Simulation summary

YNiAl2 (Cmcm, no. 63) was studied in r2SCAN+rVV10, where its cohesive energy equals 4.86 eV per atom.
Bi2Fe4O9 (Pbam, no. 55) was studied in r2SCAN meta-GGA, where its cohesive energy equals 4.81 eV per atom.
Within r2SCAN meta-GGA, Ni is found to have a cohesive energy of 4.63 eV per atom. Measurements on it find a cohesive energy of 4.44 eV per atom (0 K).
Within r2SCAN meta-GGA, CeRhIn5 (P4/mmm) is found to have a cohesive energy of 3.63 eV per atom.
K4Nb6O17 (Pna2_1, no. 33) was studied in r2SCAN meta-GGA, where its cohesive energy equals 6.13 eV per atom.
Within r2SCAN meta-GGA, Zr5Ge3 (P6_3/mcm, no. 193) is found to have a cohesive energy of 5.88 eV per atom.
CrB-type NiB (single point on the r2SCAN geometry) was studied in RPA, where its cohesive energy equals 5.08 eV per atom.
hexagonal La2O2S (P-3m1) was studied in r2SCAN+rVV10, where its cohesive energy equals 6.95 eV per atom.